Formula & System & Functional & Remark & ¹⁷O NMR quadrupolar coupling parameter C_Q [MHz] \\
\hline
low-density amorphous InGaZnO$_4$ (5.53 g/cm³) & O atom (bonded to 2 Ga and 1 Zn; 3.29 Å from the defect) at an O vacancy holding one H (charge -1; as H on metal; the missing O was bonded to 1 In, 1 Ga and 1 Zn; nearest metals Ga at 1.8 Å, Zn at 1.9 Å, In at 2.6 Å, Ga at 2.8 Å and Ga at 3.4 Å) & LAK on r2SCAN geometries & such values missed their lab check; a learned potential made the glass; metals trap two of the electrons, and in HSE06 such forms are almost never as stable as charge +1 & -4.44 \\